r²SCAN+rVV10 gives a parallel bilayer of CdI₂-type ZnCl₂ on HfS₂ in AbC BcA stacking (sites lettered from the bottom, anions in capitals, strained to a common lattice) (remark: not checked against measurements) an energy relative to AbC AbC stacking of 7.11 meV per unit cell, an interlayer spacing between the facing atomic planes of 3.132 Å, an electrostatic potential step (vacuum above minus below) of 45.7 mV, an interlayer shear mode of rigid layers of 14.3 cm-1, an interlayer breathing mode of rigid layers of 33.8 cm-1 and an electron transfer from the lower layer to the upper of -1.25 ×10¹² cm⁻².